DFT results

compound & symmetry & functional & formation energy [eV/atom] \\
\hline
Al3Li4Nb5O25Ti3 & Cm & r2SCAN & -2.94 \\
K2Na2Sn2Sb2IBr & R3m & HSE06+D3 & -0.86 \\
CV2Zn MAX phase & - & r2SCAN & -0.43 \\
Bi2Ca7Sn2 & R-3m & r2SCAN & -0.88 \\